According to rev-vdW-DF2, the band of the symmetric N-C stretch of CH3 bonded to N (one mode per cell) at the reacting site before the step NMe2* → NMe* + CH3* (earlier: NMe2 is adsorbed alone) on Mo(110) (clean) (1.1 nm² supercell) (remark: not checked against measurements) has an integrated IR absorption intensity per cell, polarised along the surface normal of 7.8 km/mol. At the r2SCAN level, a Ta substitutional on Ti in tetragonal strontium titanium oxide in No. 140 (charge +1, atom: Sr with 12 O at 2.65 to 2.89 Å, 3.4 Å from the defect) shows a QTAIM atomic charge of Sr in the ground state of 1.63 e and a change in Sr Bader charge relative to the perfect crystal of 0.00 e. At the PBEsol level, the band of the Hf-O stretch of O bonded to three Hf and Mo (mixed with the Mo-O stretch of O bonded to three Hf and Mo; one mode per cell) at the reacting site after the step MoCl5 → MoCl4* + Cl* on clean monoclinic HfO2(-111) surface (1.3 nm² supercell) (remark: not checked against measurements; the product may have lower forms; less sure, as it couples to atoms that were held) shows an integrated IR absorption intensity per cell, polarised along the surface normal of 42 km/mol. At the optB88-vdW on rev-vdW-DF2 geometries level, an ordered monolayer of C6H6O (R-OH → RO* + ½ H2, R = phenyl) on unmodified nickel (111) (areal density 3.85 nm⁻², 2-molecule supercell) (remark: not checked against measurements; noisy by about 0.05 eV) shows a substrate workfunction (WF) before SAM deposition of 5.38 eV. According to rev-vdW-DF2, the elementary step SiHCl3* → SiHCl2* + Cl* on the Cl-precovered (8.9 per nm²) Si-terminated Mo3Si(110) surface (1.35 nm² surface supercell) (remark: this method missed its lab check on clean surfaces' barriers; the layer rearranges into a higher form than its reference, and a lower one may exist; the saddle has no imaginary mode on a rigid slab; the surface itself rearranges; DFT didn't follow the whole path; the saddle is mainly another motion than the bond's breaking) has an E_a,rev (from separately adsorbed products) of 1.20 eV. According to optB86b-vdW, a parallel bilayer of WGe2N4 sliding from AbBcBbA BcCaCcB to AbBcBbA CaAbAaC stacking (sites lettered from the bottom, anions in capitals) (remark: not checked against measurements) has a shear domain-wall energy per unit length in the FK model of 1.603 eV/nm, a formation energy of a tensile domain wall within the FK model of 2.723 eV/nm and a domain wall width w_tensile (FK model) of 10.63 nm. At the LAK on r2SCAN geometries level, an O atom (bonded to 2 In, 1 Ga and 1 Zn; 2.78 Å from the defect) at an O vacancy holding one H (charge +1; as H on metal; the missing O was bonded to 1 In, 1 Ga and 1 Zn; nearest metals Zn at 1.9 Å, In at 2.2 Å, In at 3.0 Å, Zn at 3.1 Å and Zn at 3.1 Å) in amorphous In-Ga-Zn oxide (In:Ga:Zn = 2:1:3) (remark: such values missed their lab check; a learned potential made the glass; includes a lasting rearrangement of the glass; the sign means little, as η is near 1) shows a ¹⁷O quadrupole coupling constant (C_Q) of -1.71 MHz. According to HISS, N substituting for O near the SiO2/Al0.25Ga0.75N interfaces on both polar faces (interface 2, Al0.25Ga0.75N (000-1) (N face)/amorphous SiO2, d = 2.5 Å into the SiO2, site bonded to 2 Si atoms) (remark: one site in one model; includes a wider rearrangement of the stack; not converged with the cell's size; the same calculation in HSE06 missed its lab check) has a (+3/+2) charge transition level above the VBM of Al0.25Ga0.75N of 0.48 eV and a (+2/+1) charge transition level above the VBM of Al0.25Ga0.75N of 1.31 eV. According to RPBE//rev-vdW-DF2, Al(CH3)2* on Al/Ir-terminated IrAl(110) precovered with 2.9 PF3/nm² (1.02 nm² surface supercell) (remark: the same calculation in rev-vdW-DF2 missed its lab check on clean surfaces; a bond is so stretched that an adsorbate may be little more than its pieces) has a formation energy with Al(s), CH4(g) and H2(g) as reference states of 0.55 eV and an adsorption energy difference from the bare surface (positive if weaker) of 0.29 eV. At the DD-PBE0 on HSE06 geometries level, a Mn substitutional on La in hexagonal lanthanum(III) oxide (charge 0, spin 2, about C1 symmetry, nucleus: O with 1 Mn at 1.93 Å and 3 La at 2.40 to 2.43 Å, 1.93 Å from the atom with the most spin) shows a ¹⁷O hyperfine coupling (A_xx + A_yy + A_zz)/3 of -0.30 MHz, an anisotropic ¹⁷O hyperfine coupling constant b (A∥ = a + 2b) of 1.99 MHz, an electric quadrupole interaction constant eQV_zz/h of O-17 of -3.08 MHz and a Voronoi atomic spin population ρ of 0.025 electrons. At the rev-vdW-DF2 level, the band of the antisymmetric Pt-C stretch of CH3 bonded to Pt (2 modes per cell) at the reacting site after the step Pt(MeCp)Me3 → C9H15Pt* + H* (Pt(MeCp)Me3 dissociates at a C-H bond of the ring's methyl) on Ru(0001) (clean) (1.0 nm² supercell) (remark: the product may have lower forms) shows an average bond length for the stretching mode of 2.052 Å. At the r2SCAN level, S-substituted SnO2 (P42/mnm, 1.04% of the O sublattice, dopant concentration 5.7×10²⁰ cm⁻³) (neutral dopants repeated periodically, r2SCAN lattice constants of the undoped host, site symmetry m (C_s), SOC neglected) (remark: not checked against measurements; another form is close in energy, and other methods may prefer it) shows a conduction band velocity normalized to the undoped band's at the level one electron per dopant would reach (corrected for the dopant array's band folding) of 0.99, a conduction-band unfolding weight at the nominal Fermi energy for one electron per impurity of 98 %, a projection of the conduction band onto S atoms at the Fermi energy for one electron per dopant atom of 0.8 % and a site-projected conduction-band weight (replaced atom, before doping, at the level reached with one electron per dopant) of 0.5 %. At the r2SCAN level, a complex of a N self-interstitial and a Zr substitutional on Al in wurtzite aluminium nitride in No. 186 (charge 0, atom: Al with 5 N at 1.90 to 1.93 Å, 1.9 Å from the defect) shows a QTAIM atomic charge of Al in the ground state of 2.43 e and a change in Al Bader charge relative to the perfect crystal of 0.03 e. At the r2SCAN level, Sc on Si's site next to interstitial F in 4H-SiC in P63mc (4H polytype, charge -2, Cs symmetry, local vibrational mode: the 2nd highest of 4, mostly of atoms other than the defect's F) shows a harmonic vibrational frequency of 1053 cm^-1 and a harmonic wavenumber for ¹²C → ¹³C isotopic substitution at a site 2.24 Å from the F atom of the defect of 1021 cm^-1. At the r2SCAN+rVV10 level, the reaction Si-O + HCl → Si-Cl + H-O of one molecule with one Si-O bond in boron-doped amorphous silica (4 B per 15 Si, Si30B8O72 supercell) (one bond chosen as representative, 1.62 Å long, coordination 4 O at the attacked Si and 2 Si at the leaving O, angle at that O 130°) (remark: this method missed its lab check on reaction energies; the glass is a bond-switching model) shows an overall reaction energy from the free gas molecule and guest-free glass to the product (negative if downhill) of 0.73 eV. According to transition-state theory with Eckart tunneling on PW6B95-D3(BJ)//ωB97X-D3(BJ), the abstraction reaction of Al(CH3CH(CH3)O)(CH3)2 with CF3 in the gas phase, yielding Al(CH3CH(CH2)O)(CH3)2 and CHF3 has a log10 of the high-pressure-limit rate constant (cm³ molecule⁻¹ s⁻¹) at 100 °C of -18.2, a log10 of the high-pressure-limit rate constant (cm³ molecule⁻¹ s⁻¹) at 200 °C of -17.7, a log10 of the high-pressure-limit rate constant (cm³ molecule⁻¹ s⁻¹) at 300 °C of -17.3 and a log10 of the high-pressure-limit rate constant (cm³ molecule⁻¹ s⁻¹) at 400 °C of -16.9. According to HSE06, K on Al's site in ScAl7N8 in Cm (an ordered alloy, on the 2a site with 4 N neighbours at a mean 1.91 Å, with the pure elements as reservoirs) (remark: not checked against measurements) has a defect formation energy of the +2 charge state for E_F at the valence band edge of 7.49 eV and a defect formation energy of the +1 charge state for E_F at the valence band edge of 7.92 eV. According to r2SCAN+rVV10//rev-vdW-DF2, the surface step Al(CH3O)Cl* → AlCl* + CH3O* on Al-terminated ZrAl3(110) with the D0₂₃ structure (remark: this method puts whole depositions too far uphill) has a reaction energy with each species adsorbed separately of 0.29 eV. According to LAK on r2SCAN+rVV10 geometries, Br-doped 2H-WSe2 (P63/mmc, 6.25% of Se sites substituted, 2.0×10²¹ cm⁻³) (ordered uncharged dopants in a bulk layered crystal, r2SCAN+rVV10-optimized lattice of the undoped material, spin-orbit effects ignored) (remark: not checked against measurements; the band is ill-defined at some k-points) has a retained spectral weight (unfolded band, Fermi surface) of 66 %, a Br character of the band at the Fermi surface of 3.2 % and a projected weight of the undoped band on the atom to be replaced, at the Fermi surface of 2.3 %. According to rev-vdW-DF2, the reaction Rh(acac)(cod)* → Rh(CH3C(O)CHC(CH2)O)(cod)* + H* on Rh(211) precovered with 1.1 acac per nm² (1.78 nm² cell, acac: acetylacetonate, cod: 1,5-cyclooctadiene) has a C–H distance in the transition state, breaking bond of 1.42 Å, a magnitude of the imaginary frequency at the transition state in the rigid-slab approximation of 777 cm^-1, a net atomic Bader charges summed over the adsorbate in the transition state of -0.45 e and a ΔE_ZPE‡ for the forward reaction of -0.14 eV. At the r2SCAN level, Be on B's site next to C on B's site in BN in F-43m (in its lowest form at each charge) (remark: not checked against measurements) shows a defect relaxation volume for q = 0 of 1.1 Å^3, a minimum dE_f/dε over defect orientations for biaxial tensile strain in the (001) plane, charge state 0 of -56 meV/%, a max. slope of formation energy vs. (001) biaxial tensile strain across orientational variants of the defect, charge 0 of -38 meV/%, a dE_f/dε for uniaxial stress ∥ [110] (ε > 0 in tension, q = 0, min. over orientations) of -33 meV/% and a strain sensitivity of the defect formation energy under [110] uniaxial tensile stress, signed maximum over orientations (q = 0) of -18 meV/%. According to DD-PBE0 on HSE06 geometries, a complex of a La substitutional on Zr and an Al substitutional on Hf in ordered Hf0.5Zr0.5O2 in No. 7 (polar orthorhombic phase, Hf and Zr in alternate (001) planes, charge -1, spin 1/2, about C1 symmetry, nucleus: Al with 5 O at 1.84 to 1.98 Å, part of the defect, 1.87 Å from the atom with the most spin) (remark: this charge is never the stable one) has a ²⁷Al quadrupolar coupling constant of 3.21 MHz and a Voronoi atomic spin population ρ of -0.005 electrons. According to r2SCAN molecular dynamics, one impact of a neutral 5 eV H atom on bare p(2×2)-reconstructed Si0.5Ge0.5(100) surface with buckled dimers (at normal incidence, lateral offsets 0.80 Å from Ge at the top and 1.81 Å from Ge 1.5 Å down from the top, surface at 0 K, at F_max on the projectile) (remark: one trajectory, not a mean) has a net force on the projectile of 26.5 eV/Å, a distance between the projectile and the nearest Ge atom of 1.04 Å, a projectile depth below the topmost host atom (negative if above) of -0.66 Å and a kinetic energy of the projectile of 2.51 eV. At the r2SCAN-D4/SMD//B3LYP-D4 level, Si-C bond rupture in the Si(OH)3-CH2OH model cluster by HF2⁻(aq), representing a pristine or plasma-processed low-k film (extra explicit waters: 3, etchant: 1 M, mechanism: associative) (remark: this method missed its lab check) shows a ΔG of the reactant complex vs. separated reactants (25 °C) of 0.4 kJ mol⁻¹. At the r2SCAN-D4//ωB97X-D3(BJ) level, the gas-phase ion-pair formation e⁻ + Cu(acac)(thf) → Cu(acac)⁻ + THF⁺ + e⁻ (acac: acetylacetonato, thf: tetrahydrofuran) (remark: not checked against measurements) shows a thermodynamic threshold energy at 0 K of 9.39 eV. At the LDA level, layered hexagonal (held flat) GaN with In on 16.7% of the cation sites (clamped to the wurtzite phase's (0001) plane at 0% biaxial strain, one quasi-random Ga40In8N48 cell) (remark: not checked against measurements) shows an a-axis lattice parameter of 3.211 Å and a cell length c of 5.145 Å. According to r2SCAN, an In atom (with a share of the trapped electrons; neighbours O at 2.11, 2.15, 2.26 and 2.31 Å; nearest metal In at 2.86 Å; 4.88 Å from the defect) at interstitial H (charge -1; as a hydroxyl; nearest metals Zn at 2.2 Å, Zn at 2.2 Å, Zn at 2.6 Å, In at 2.7 Å and In at 2.9 Å) in amorphous oxide of In and Zn in the atomic ratio 1:2 (remark: such values missed their lab check, which had only other elements; a learned potential made the glass; it may ionize in a larger cell; metals trap two of the electrons, and in HSE06 such forms are almost never as stable as charge +1; the sign means little, as η is near 1) has a quadrupole coupling constant C_Q of ¹¹⁵In of 189 MHz and a η_Q of 0.94. At the ωB97M-V/SMD//B3LYP-D4 with no outer waters level, [Cr(CH3N5)(OH)2(H2O)3]⁺ in aqueous solution (octahedral, quartet, ligand bound by 1 ring N, protonated at ring N; ligand, in any protonation state: 5-aminotetrazolate) shows a HOMO eigenvalue of -9.504 eV, an E_LUMO (possibly a diffuse state) of 0.527 eV, an implicit-solvent free energy of solvation of -353.5 kJ mol⁻¹ and a dipole moment about the center of mass of 9.27 D. According to ωB97M-V/SMD//B3LYP-D4, the aqueous-phase HCl attack that cleaves the Zr–O bond of the Zr-silicate model cluster Zr(OSiH3)2(OH)-OSiH3 (1 M pre-complexed etchant, +3 explicit H2O, new metal-ligand bond forms first) (remark: this method missed its lab check; the change with temperature is unreliable; B3LYP-D4 and ωB97M-V disagree, so the saddle may be misplaced; the metal has fewer neighbors than in many solids, so may react far more easily than its film; the metal may hold too few waters; ωB97M-V's barriers on metals are below measured ones; forms with a further bridge, which can be much lower, were left out) has an effective activation Gibbs energy at 80 °C (maximum rise above the lowest preceding minimum, reactants included) of 53.2 kJ mol⁻¹ and a lg(k/s⁻¹) per bond from Eyring theory at 80 °C and c(preassociated etchant) = 1 mol/L of 5.0. According to ωB97M-V//r2SCAN+rVV10, W(NtBu)2(NMe2)2 adsorbed on Ge(100)-(2×1), with one H on each dimer atom (coverage 0.39 per nm², intact) (remark: not checked against measurements) has an adsorption energy E_ads (negative = exothermic) of -0.88 eV. At the harmonic transition-state theory on r2SCAN+rVV10//rev-vdW-DF2 level, the dissociation of adsorbed SiH2I2 into adsorbed SiHI2 and H on the Cl-covered, Si-terminated NbSi2(10-12) surface (9.1 Cl nm⁻²) (1.53 nm² surface supercell) (remark: the same calculation in rev-vdW-DF2 missed its lab check on clean surfaces' barriers; the layer has a lower arrangement that the search missed; the surface itself rearranges; counts from the reactant's rearranged layer; the top may be too high, as its layer is in a higher form than the reactant's; the search may have missed a lower arrangement of the layer; may include a further rebuilding of the surface) shows a log₁₀ of the reaction probability per gas-surface collision at 300 °C, without blocking by the layer of -18.4. At the ωB97M-V/C-PCM//B3LYP-D4 level, the aqueous cleavage of the Si-N bond of SiF3-NHSiH3 (a cluster model of silicon nitride) by water (2 further explicit waters, in pure water, associative path) (remark: this method missed its lab check) shows a ΔG of the reactant complex vs. separated reactants (25 °C) of 22.5 kJ mol⁻¹, a first transition-state free energy referenced to the reactants at infinite separation (silicon–oxygen bond formation, 25 °C) of 24.5 kJ mol⁻¹, a relative free energy ΔG of the adduct IM1 at 25 °C (separated reactants taken as zero) of 10.9 kJ mol⁻¹, a Gibbs free energy change ΔG on going from the separated reactants to the second TS (Si–O bond formation) at 25 °C of 47.8 kJ mol⁻¹, a relative free energy at 25 °C of the adduct formed as the second intermediate, with the sum of the isolated reactants set to zero of 45.0 kJ mol⁻¹ and a Gibbs free energy of TS3 (Si-O bond cleavage and H transfer) relative to the separated reactants at 25 °C of 44.0 kJ mol⁻¹.